Simulation summary

## CuBr-IV
HSE06 hybrid DFT results
theoretical E_gap: 2.54 eV
experiment: CuBr (F-43m): band gap = 3.08 eV (direct)

## BaMn2Al9 [P6/mmm]
r2SCAN meta-GGA results
theoretical E_gap: 0.00 eV

## LiSi11BO24 [P1]
DD-r2SCANH results
theoretical E_gap: 10.71 eV

## Ta9O21(AsO4) [I-4]
DD-r2SCANH with spin-orbit coupling results
theoretical E_gap: 5.18 eV

## Tm(SeO3)Cl [Pnma]
HSE06 hybrid DFT results
remark: 4f levels left out
theoretical E_gap: 6.01 eV

## alpha-LiAlO2
GW (G₀W₀@r2SCAN) results
theoretical E_gap: 10.18 eV

## alpha-HfNBr
DD-r2SCANH with spin-orbit coupling results
theoretical E_gap: 3.93 eV

## CsLiIr4Ge4 [P4/mmm]
DFT (PBE) results
theoretical E_gap: 0.00 eV

## Cs4ZnO3 [Aea2]
HSE06 hybrid DFT results
theoretical E_gap: 2.76 eV

## Ta5Te2S2 [C2/m]
r2SCAN+rVV10 results
theoretical E_gap: 0.00 eV

## KSiH3 [R3m]
r2SCAN meta-GGA results
theoretical E_gap: 2.90 eV

## Cs2GeI4 [I4/mmm]
DD-r2SCANH with spin-orbit coupling results
theoretical E_gap: 1.41 eV